According to r2SCAN+U+rVV10, FeBAs2O6 (C2/c) has a calculated lowest direct bandgap of 2.32 eV.